First-principles data

Task: estimate the r2SCAN+rVV10 result for one iron atom on an unsupported 1T-phase PtSe$_{2}$ monolayer with one selenium vacancy on the upper side (remark: not checked against measurements; an electronic state is unsure; from below, a trap on the path costs more to leave; assumes that the spin changes freely; leaving the opening costs more).
Answer: activation energy for passing through the sheet from above, starting from the landing site 1.81 eV and ΔE‡ for upward passage through the sheet, relative to the landing site on the lower face 0.60 eV

Task: estimate the r2SCAN+rVV10 result for one Pd atom on free-standing pristine monolayer h-BN, at 4% biaxial tension (remark: not checked against measurements).
Answer: ΔE‡ for passage through the sheet, relative to the landing site 5.90 eV

Task: estimate the r2SCAN+rVV10 result for single Sn atom on unsupported 1H-phase MoSe$_{2}$ monolayer with one Mo atom removed (remark: not checked against measurements; a trap on the path costs more to leave; leaving the opening costs more).
Answer: ΔE‡ for passage through the sheet, relative to the landing site 0.52 eV

Task: estimate the rev-vdW-DF2 on r2SCAN+rVV10 geometries result for isolated rhenium atom on a free-standing hexagonal BN monolayer with a divacancy (remark: not checked against measurements; assumes that the spin changes freely; leaving the opening costs more).
Answer: ΔE‡ for passage through the sheet, relative to the landing site 1.14 eV